{"compound": "monoclinic RuMnLaCaO₆", "space_group": "Pc", "method": "r²SCAN+U shifted to the HSE06 gap", "refractive index at long wavelengths": 3.12, "electronic permittivity": 9.73, "refractive index at 589 nm": 1.80, "birefringence at long wavelengths": 0.162, "birefringence at 589 nm": 0.121, "onset of direct absorption at 1 per μm [eV]": 0.85}
{"compound": "Zr2N2S", "space_group": "P-3m1", "method": "r²SCAN", "hole mass (in the ab plane) [m_e]": 0.57, "hole mass (along c) [m_e]": 0.41}
{"compound": "PbSeO3", "space_group": "P21/m", "method": "r²SCAN", "electrons per atom (filled shells, O 2p)": 4.9, "band centre from the valence band top (filled shells, O 2p) [eV]": -2.87}
{"compound": "HfRhIrIn", "space_group": "F-43m", "method": "r²SCAN", "electrons per atom (filled shells, Hf 5d)": 2.9, "band centre from the Fermi level (filled shells, Hf 5d) [eV]": -3.55, "electrons per atom (filled shells, Rh 4d)": 8.4, "band centre from the Fermi level (filled shells, Rh 4d) [eV]": -3.00, "electrons per atom (filled shells, Ir 5d)": 8.0, "band centre from the Fermi level (filled shells, Ir 5d) [eV]": -3.29}
{"compound": "La3NiAl3Ge2", "space_group": "P-62m", "method": "r²SCAN", "states at the Fermi level [per eV per atom]": 0.45}
{"compound": "rhombohedral Pd₃Li₄Si", "space_group": "R32", "method": "r²SCAN", "reflectance (450 nm) [%]": 51, "reflectance (550 nm) [%]": 49, "reflectance (633 nm) [%]": 53, "reflectance (650 nm) [%]": 54}
{"compound": "rhombohedral CaSrNF", "space_group": "R3m", "method": "HSE", "calculated least direct gap [eV]": 2.79, "calculated band gap with spin-orbit coupling [eV]": 2.73}
{"compound": "hexagonal Cu₂Mg₃Y", "space_group": "P6₃/mmc", "method": "r²SCAN", "states at the Fermi level per eV per atom of its element (Y 4d)": 1.66, "states at the Fermi level per eV per atom of its element (Cu 3d)": 0.10}
{"compound": "monoclinic UTl₃Br₆", "space_group": "P2₁/c", "method": "r²SCAN+U", "net magnetic moment [μB/atom]": 0.30}
{"compound": "monoclinic Sc₂BiNa₃Se₆", "space_group": "C2/m", "method": "r²SCAN shifted to the HSE06 gap + SOC", "refractive index at long wavelengths": 2.67, "electronic permittivity": 7.11, "refractive index at 589 nm": 2.97, "birefringence at long wavelengths": 0.256, "birefringence at 589 nm": 0.396, "Abbe number": 5.2}
{"compound": "tetragonal Rh₅NiCr₂", "space_group": "I4/mmm", "method": "r²SCAN", "bulk modulus [GPa]": 211}
{"compound": "TiCu4", "space_group": "Pnma", "method": "r²SCAN", "electrons per atom (filled shells, Ti 3d)": 3.1, "band centre from the Fermi level (filled shells, Ti 3d) [eV]": -2.24, "electrons per atom (filled shells, Cu 3d)": 9.7, "band centre from the Fermi level (filled shells, Cu 3d) [eV]": -3.42}
{"compound": "monoclinic GeIrSe", "space_group": "P2₁/c", "method": "r²SCAN", "bulk over shear modulus": 1.61, "longitudinal sound speed [km/s]": 5.02, "transverse sound speed [km/s]": 2.93, "mean sound speed [km/s]": 3.25, "Debye temperature [K]": 368, "minimum lattice thermal conductivity [W/(m K)]": 0.88}
{"compound": "rhombohedral Al₂Li₃", "space_group": "R3̄m", "method": "r²SCAN", "nearest neighbours (Al–Al) [Å]": 2.70, "nearest neighbours (Li–Al) [Å]": 2.74, "nearest neighbours (Li–Li) [Å]": 2.74}
{"compound": "monoclinic RuNa₂Cl₆", "space_group": "P2₁/c", "method": "r²SCAN", "net magnetic moment [μB/atom]": 0.00}
{"compound": "BaMg30MnO32", "space_group": "P4/mmm", "method": "r²SCAN+U shifted to the HSE06 gap", "onset of direct absorption at 1 per μm [eV]": 5.90, "calculated onset above band gap [eV]": 1.91, "onset of direct absorption at 10 per μm [eV]": 6.54, "direct absorption at 589 nm [per μm]": 0.00, "efficiency of an ideal solar cell 0.5 μm thick by direct absorption [%]": 0.0}